At the r²SCAN-D4/SMD//B3LYP-D4 level, the breaking of the Ta-O bond in a cluster model of Ta2O5, TaO(OH)2-OTaO(OH)2, on reaction with OH⁻ in the aqueous phase (2 further explicit waters, etchant at 1 mol/L, hydrolysis) (remark: this method missed its lab check; in ωB97M-V/SMD it lies below a neighboring minimum, so is no barrier from that side; includes the metal's uptake of water; the metal may hold too few waters; forms with a further bridge, which can be much lower, were left out) shows a Gibbs energy of the transition state relative to the separated reactants (Ta-O breaks and H transfer, 25 °C) of -77.2 kJ/mol.

According to ωB97M-V/C-PCM//B3LYP-D4, aqueous H2SO5 oxidation of the Si–H bond in the SiGe model cluster SiH2(GeH3)–H (3 further explicit waters, etchant at 1 mol/L, its parts already together, one-step oxidation) (remark: this method missed its lab check; probably too high, as this functional overestimates saddles with a long O-O bond) has a Gibbs energy of the transition state relative to the separated reactants (Si-O forms, H-O forms, Si-H breaks, O-O breaks and 2 H transfers, 25 °C) of 158.2 kJ/mol.

According to LC-ωPBE-D3(BJ)/SMD//B3LYP-D4, neutral hydrolysis of the Zr–N bond of Zr(OH)3-NHZr(OH)3 (a model cluster for the oxidized zirconium nitride surface) in water (3 further explicit waters, in pure water, hydrolysis) (remark: this method missed its lab check; no saddle was found, so a constrained structure stands in for it; includes the metal's uptake of water; the metal may hold too few waters; forms with a further bridge, which can be much lower, were left out) has a Gibbs energy of the transition state relative to the separated reactants (Zr-N breaks, 25 °C) of -92.6 kJ/mol.